Calculated properties

At the DFT-r2SCAN level, strontium orthosilicate in Fddd shows a computed band gap of 4.7 eV.
At the DFT-HSE06 level, CoPt3 in C2/m (+3.6% biaxial strain in the (001) plane, other dimensions held) shows a computed band gap of 0.0 eV.
At the DFT (LDA) level, cesium hexafluoroplatinate(IV) in Fm$\bar{3}$m shows a computed band gap of 2.9 eV.
At the DFT-PBEsol level, TbFCl2 in C2/c shows a computed band gap of 0.2 eV.